First-principles data

formula & space group & case & theory & ratio of the best axis's power factor to that of a mix of grains, with holes \\
\hline
NaCuTe & P4/nmm & temperature: 600, doping: 20 & DFT (r2SCAN) & 1.49 \\